tetragonal SnAg2Ca3 (P4/mmm)
functional: HISS
remark: doubtful
transverse speed of sound in a polycrystal: 2.077 km/s
elastic Debye temperature: 229.1 K

AlBiO3 (C2/m), +2% biaxial strain in the (001) plane
functional: DFT-PBEsol
theoretical band gap: 2.38 eV